Simulation summary

Task: estimate the r²SCAN result for a Zn atom (with a share of the trapped electrons; neighbours O at 1.92, 1.95 and 1.99 Å; nearest metal In at 2.68 Å; 1.59 Å from the defect) at an O vacancy (charge 0; the missing O was bonded to 1 In and 3 Zn; nearest metals Zn at 1.6 Å, In at 1.6 Å, Zn at 2.3 Å, Zn at 3.0 Å and Zn at 3.1 Å) in low-density amorphous structure of InGaZnO4 at 4.75 grams per cubic centimetre (remark: not checked against measurements; a learned potential made the glass; includes a lasting rearrangement of the glass; with the core hole its sign may differ).
Answer: initial-state zinc 1s core-electron binding energy minus its mean value in the film without defects 0.48 eV and initial-state Zn 1s core-level binding energy shift relative to the same atom in the defect-free structure 0.89 eV